formula; symmetry; case; functional; remark; defect formation enthalpy ΔHf [eV]
Cd₃PbS₄; Pm; Oᵢ⁰, 32-atom cell, μi = μi(pure element); LDA; doubtful: it includes the strain energy of another functional's geometry; -0.3
Zr6NbMoC8; C2/m; neutral Zr vacancy (site 2 of 3), 48-atom cell, from the pure elements; r²SCAN+SOC; doubtful: it includes the strain energy of another functional's geometry; 9.1